Computed values

Sn3SiGe4 (space group Cm); DFT (PBEsol); lowest optical-branch frequency at the BZ center (negative for an imaginary mode): 31.41 1/cm
InGa2Al3Sb6 (space group P3m1), (11-20) plane strained biaxially by -1%; DFT (PBEsol); lowest optical-branch frequency at the BZ center (negative for an imaginary mode): 26.51 1/cm